Simulation summary

crystal & space group & case & theory & result \\
\hline
Pr3 Ru1 Si3 & C2/m & - & DFT (r2SCAN) & heat of formation -0.80 eV/atom \\
Ir2 Sc1 Ti2 & I4/mmm & - & DFT (r2SCAN) & bulk modulus K 161 GPa \\
Ce1 Hf3 O8 & P1 & Sr$_{Ce}$ defect & r2SCAN, against HSE06's band edges & acceptor ionisation energy (E$_{A}$ − E$_{V}$) 0.86 eV; energy separation between the deepest defect level and the nearest band edge 1.02 eV \\
La3 O6 Sc1 & R-3 & - & hybrid DFT (HSE06) & computed lowest direct bandgap 5.64 eV; computed E$_{gap}$ with SO coupling 5.63 eV \\